Computed values

Compound & Space group & Functional & Bulk modulus [GPa] \\
\hline
CrFeAs$_{4}$ & P2/m & r²SCAN & 107 \\